First-principles data

compound, symmetry, theory, remark, ΔEf [eV per atom]
Ta3Pt, Pm-3n, r²SCAN, -, -0.5
orthorhombic WSnS3Se, "Pmm2, No. 25", LDA, doubtful: it includes the strain energy of another functional's geometry, -0.4